First-principles data

cubic RuSi (ruthenium monosilicide) [Pm-3m], self-supporting film (orientation (100), thickness 1.02 nm), 7 atomic planes, both outermost planes Si, [011] transport at 300 K
functional: PBEsol on rescaled r2SCAN geometries
remark: not checked against measurements; functionals differ widely on its moments
ballistic Landauer conductance per unit width at μ − E_F = -0.2 eV: 8.87 G₀/nm
ballistic Landauer conductance per unit width at μ − E_F = -0.1 eV: 10.3 G₀/nm
ballistic Landauer conductance per unit width at μ − E_F = +0.1 eV: 10.5 G₀/nm
ballistic Landauer conductance per unit width at μ − E_F = +0.2 eV: 10.4 G₀/nm

cubic Ir (iridium) [Fm-3m], self-supporting film (orientation (100), thickness 0.77 nm), thickness: 4 atomic layers, top-side adsorbate: ordered O at 6.7 atoms/nm², temperature: 300 K, transport direction: [001]
functional: PBEsol + non-self-consistent spin-orbit coupling on rescaled r2SCAN geometries
remark: not checked against measurements
width-normalized ballistic conductance: 12.2 G₀/nm
ballistic electrical conductance divided by cross-section area: 1.23 ×10¹⁵ S/m²
ballistic conductance per unit area relative to bulk: 0.631
ratio of electrical conductivity to that of the bulk for a common constant relaxation time: 0.310
G_bal/G_bal,clean along the same crystal direction: 0.668

cubic Al3Sc (scandium trialuminide) [Pm-3m], self-supporting film (orientation (100), thickness 0.61 nm), 3 atomic layers thick, Al-terminated top and bottom, top side covered with 6 ordered N adatoms per nm², current in the [011] direction at 300 K
functional: PBEsol on rescaled r2SCAN geometries
remark: not checked against measurements
ballistic Landauer conductance per unit width at μ − E_F = -0.2 eV: 4.63 G₀/nm
ballistic Landauer conductance per unit width at μ − E_F = -0.1 eV: 3.55 G₀/nm
ballistic Landauer conductance per unit width at μ − E_F = +0.1 eV: 2.65 G₀/nm
ballistic Landauer conductance per unit width at μ − E_F = +0.2 eV: 2.76 G₀/nm

tetragonal MoSi2 (moly disilicide) [I4/mmm], self-supporting film (orientation (110), thickness 1.81 nm), thickness: 8 atomic layers, top-side adsorbate: ordered F at 5.6 atoms/nm², temperature: 300 K, transport direction: [1-10]
functional: RPBE on rescaled r2SCAN geometries
remark: not checked against measurements
width-normalized ballistic conductance: 5.79 G₀/nm
ballistic electrical conductance divided by cross-section area: 0.245 ×10¹⁵ S/m²
ballistic conductance per unit area relative to bulk: 2.12
ratio of electrical conductivity to that of the bulk for a common constant relaxation time: 1.32
G_bal/G_bal,clean along the same crystal direction: 0.852

cubic NiSi2 (nickel disilicide) [Fm-3m], self-supporting film (orientation (111), thickness 1.24 nm), 12 atomic layers thick, terminated on each side by Si 0.78 Å above the next Ni plane before relaxation, current in the [1-21] direction at 300 K
functional: PBEsol on rescaled r2SCAN geometries
remark: not checked against measurements
width-normalized ballistic conductance: 8.57 G₀/nm
ballistic electrical conductance divided by cross-section area: 0.533 ×10¹⁵ S/m²
ballistic conductance per unit area relative to bulk: 0.877
ratio of electrical conductivity to that of the bulk for a common constant relaxation time: 0.818

orthorhombic PtSi (platinum monosilicide) [Pnma], self-supporting film (orientation (010), thickness 0.54 nm), conduction along [100] at 300 K, 3 atomic planes thick
functional: DFT-r2SCAN
remark: not checked against measurements
width-normalized ballistic conductance: 3.70 G₀/nm
ballistic electrical conductance divided by cross-section area: 0.528 ×10¹⁵ S/m²
ballistic conductance per unit area relative to bulk: 1.16
ratio of electrical conductivity to that of the bulk for a common constant relaxation time: 0.765

cubic NiAl (nickel monoaluminide) [Pm-3m], self-supporting film (orientation (110), thickness 3.04 nm), thickness: 15 atomic layers, top-side adsorbate: ordered F at 8.6 atoms/nm², temperature: 300 K, transport direction: [001]
functional: RPBE on rescaled r2SCAN geometries
remark: not checked against measurements
width-normalized ballistic conductance: 32.6 G₀/nm
ballistic electrical conductance divided by cross-section area: 0.817 ×10¹⁵ S/m²
ballistic conductance per unit area relative to bulk: 0.846
ratio of electrical conductivity to that of the bulk for a common constant relaxation time: 0.678
G_bal/G_bal,clean along the same crystal direction: 0.882

hexagonal MoP (molybdenum monophosphide) [P-6m2], self-supporting film (orientation (0001), thickness 1.11 nm), 7 atomic planes, both outermost planes Mo, [11-20] transport at 300 K
functional: PBEsol on rescaled r2SCAN geometries
remark: not checked against measurements
width-normalized ballistic conductance: 9.73 G₀/nm
ballistic electrical conductance divided by cross-section area: 0.682 ×10¹⁵ S/m²
ballistic conductance per unit area relative to bulk: 1.09
ratio of electrical conductivity to that of the bulk for a common constant relaxation time: 0.564